Computed values

crystal  symmetry  system  functional  remark  result
BaLa4  I4/mmm  (101) surface, t_film = 3.7 Å  GGA-PBEsol  -  DOS near E_F (about ±0.2 eV) 2.527 states/eV per atom
Cd4ZnSTe2Se2  C2  -  PET-MAD-S 1.6 (machine-learned potential)  -  average volume per atom 29.2 A^3/atom
Ca2PtAu  Amm2  sodium atom occupying a calcium lattice site (Na_Ca) (next to 4 Au and 3 Pt), substitution level 1/12  HSE06 hybrid DFT  -  ΔE_sub 1.24 eV
La4IrSe2S  P2/m  neutral selenium-on-sulfur antisite defect (Se_S), 32-atom simulation cell, with respect to the elemental phases  PET-MAD-S 1.6 (machine-learned potential)  -  formation energy 0.38 eV
Ti3C2Si  P63/mmc  lithium atom occupying a titanium lattice site (Li_Ti) (6-fold site), doped with 5.56% lithium  r2SCAN-L  -  DOS near E_F (about ±0.4 eV) 0.318 states/eV per atom
MnCoAlB2  Amm2  (010) surface, t_film = 10.1 Å  r2SCAN meta-GGA  -  surface energy per unit area 3.14 J m-2
NiB2VO6  R-3  gold atom occupying a nickel lattice site (Au_Ni), substitution level 1/4  r2SCAN meta-GGA  not the ground state  net spin magnetic moment per cell 9 μ_B; highest spin moment of any atom 1.708 μ_B
Y2CuAl3  Cm  (010) surface, t_film = 11.1 Å  vdW-DF3-opt1  doubtful  DOS near E_F (about ±0.2 eV) 0.723 states/eV per atom